With GGA-PBEsol, we obtain for Pd₂Cd₃HgAl₂ [Pm, no. 6] a mean nearest-neighbour (NN) distance of cadmium for a coordination number of 10 of 2.961 angstrom and a mean nearest-neighbour (NN) distance of mercury for a coordination number of 10 of 2.934 angstrom.